## amorphous InGaZnO4 generated with a cooling rate of 270 K/ps, Ga atom (bonded to 4 O; 3.81 Å from the defect) at interstitial H (charge -1; as H on metal; nearest metals Zn at 1.7 Å, In at 1.9 Å, Ga at 2.9 Å, In at 3.1 Å and Ga at 3.5 Å)
HSE06 on r2SCAN geometries results
remark: such values missed their lab check; a learned potential made the glass; usually not the lowest form at this charge; includes a lasting rearrangement of the glass
⁷¹Ga quadrupolar coupling constant C_Q: -18.5 MHz